DFT results

| compound | system | theory | remark | energy relative to the start at s = 0.06 Å [meV per 8-atom cell] | energy relative to the start at s = 0.12 Å [meV per 8-atom cell] | energy relative to the start at s = 0.2 Å [meV per 8-atom cell] | energy relative to the start at s = 0.29 Å [meV per 8-atom cell] | energy relative to the start at s = 0.38 Å [meV per 8-atom cell] |
|---|---|---|---|---|---|---|---|---|
| NbOI2-structured monolayer NbOBr2 | at +2% biaxial strain, uniform polarization reversal at fixed lattice, s is the path length over all atoms | r2SCAN+rVV10 | not checked against measurements | 7.3 | 37.4 | 73.4 | 32.6 | 13.7 |